DFT results

With DFT-LDA, we obtain for polar orthorhombic (Pca21) Hf0.5Zr0.5O2 with C on 1.56% of the anion sites and compensating vacancies on 1.56% of the O sites (stress-free, one quasi-random Hf16Zr16CO62 cell, single domain, axis 1 the long one and 3 along the polarization as counted from fluorite) (remark: not checked against measurements) an elastic constant C11 of 397 GPa, an elastic constant C22 of 418 GPa, an elastic constant C33 of 412 GPa, an elastic constant C23 of 146 GPa, an elastic constant C13 of 135 GPa and an elastic constant C12 of 165 GPa.